DFT results

HSE06 gives Sc2TeSe (R3m) (R3m configuration, 55% heteroatomic pairs) a theoretical band gap of 0.00 eV.
PBEsol gives LaCuAg3Si2 (Amm2) (+1.5% biaxial strain parallel to (001)) (remark: doubtful) an energy relative to the unstrained cell of 2.685 meV/atom.